PW91 predicts that ordered W0.5Mo0.5O3 in #4 has an average volume per atom of 14.4 Å³ per atom.

GGA-PBEsol predicts that a two-dimensional structure of HSnPS3 has an electron affinity (EA) of 3.70 eV.

GGA-PBEsol gives Mo3W2Nb in #12 (-0.8% biaxial strain in the (010) plane) an average volume per atom of 15.6 Å³ per atom.

GGA-PBE gives PdPtCo2 in #47 an average volume per atom of 13.4 Å³ per atom.

revTPSS gives TlFeO3 in R-3c (-1% biaxial strain in the (10-10) plane) a magnetic moment of 0.62 Bohr magnetons per atom.

r²SCAN gives HfGeN2 in #123 (remark: doubtful: two programs disagree under PBEsol; without LO-TO splitting) a highest phonon wavenumber at q = 0 (without LO–TO splitting) of 433 cm⁻¹.

HSE06 gives ordered Hf0.5Ti0.5O2 in #12 (+2% biaxial strain in the (010) plane) a theoretical minimum direct energy gap of 4.452 eV.

r²SCAN gives B3 beryllium sulfide a theoretical energy gap of 3.60 eV. When BeS (F-43m) is measured, the band gap is 5.5 eV.

MACE-MPA-0+D3(BJ) (machine-learned potential) predicts that KYSi2O6 in I-42m (remark: without LO-TO splitting) has a highest phonon wavenumber at q = 0 (without LO–TO splitting) of 877 cm⁻¹.

WC gives a two-dimensional structure of GeBiSbTe4 (+2% biaxial strain in its plane) (remark: doubtful) an ionization potential of 4.80 eV.

PBE0@PBE gives AlGaInP3 in #8 (-1% uniaxial strain along [010]) a theoretical energy gap of 2.79 eV.

r²SCAN gives MnCsAs in #129 a magnetic moment of 0.00 Bohr magnetons per atom.

GGA-PBE predicts that ordered Ta1.5Nb0.5O5 in #6 (+1.5% shear strain between [100] and [001]) (remark: doubtful: the differences between the cells may be largely numerical noise or rounding) has an electron effective mass m* of 0.65 m_0.

GGA-PBEsol predicts that NbTiO4 in #65 has a DOS within ~0.2 eV of EF of 0.560 states/eV per atom.

LDA predicts that CuPt-ordered InAs0.5Sb0.5 in #160 has an average volume per atom of 30.9 Å³ per atom.

GGA-PBE predicts that In3Ru in #136 (-1.5% uniaxial strain along [110]) (remark: doubtful: the gap is so narrow that the bands may be inverted) has an electron effective mass m* of 0.78 m_0.

GGA-PBEsol gives NbTaLi2O6 in #146 (+0.8% biaxial strain in the (0001) plane) (remark: doubtful) an electron effective mass m* of 1.32 m_0.

LDA gives cubic thallium iodide in #221 an electron effective mass m* of 0.26 m_0.

GGA-PBE predicts that PtPd5Ge2Si in Pm (+2% uniaxial strain along [100]) has a cell length a of 6.774 Å, a cell length b of 3.480 Å, a c of 6.714 Å, a ρ_calc of 10.90 g/cm^3, an average nearest-neighbor distance of 2.503 Å and a minimum first-shell distance around Si of 2.502 Å.

HSE06@PBE predicts that CaZn3O4 in I-42m (+1% uniaxial strain along [100]) has a theoretical minimum direct energy gap of 3.140 eV.

LDA gives WTiSi2 in R-3m an average volume per atom of 15.4 Å³ per atom.

LDA gives Ge5Si in P-3m1 (-1% biaxial strain in the (0001) plane) (remark: doubtful: differences from other cells or methods may come from unequal k-meshes, smearings or other settings; without LO-TO splitting) a highest phonon wavenumber at q = 0 (without LO–TO splitting) of 408 cm⁻¹.

PET-OMat-S (machine-learned potential) predicts that L12-ordered CuAu3 (remark: without LO-TO splitting) has a highest phonon wavenumber at q = 0 (without LO–TO splitting) of 152 cm⁻¹.

vdW-DF-cx predicts that Ni3PtGe4 in #6 (+1.5% biaxial strain in the (001) plane) (remark: doubtful: it includes the strain energy of another functional's geometry) has an E_strained − E_unstrained of 7.057 meV atom⁻¹.